First-principles data

SeZn; PBEsol (remark: doubtful); static relative permittivity 10.3 [experimental value: static permittivity 9.1 (cubic, 300 K)]
CuO<sub>4</sub>Pr<sub>2</sub> in I4/mmm, uniaxial strain ε = -3% along [100]; PBEsol (remark: doubtful: the cells may be in different spin or electronic states, so their differences needn't come from the stated change); DOS near E<sub>F</sub> (about ±0.2 eV) 1.744 states/eV per atom
MgO<sub>2</sub>Sn in P4mm; HSE06@PBE; calculated minimum direct band gap 2.783 eV
Br<sub>2</sub>HfN<sub>2</sub>Zr, 2D sheet, uniaxial ΔL/L<sub>0</sub> = +1.5% along the in-plane direction orthogonal to a shortest lattice vector; PBEsol; IP 6.22 eV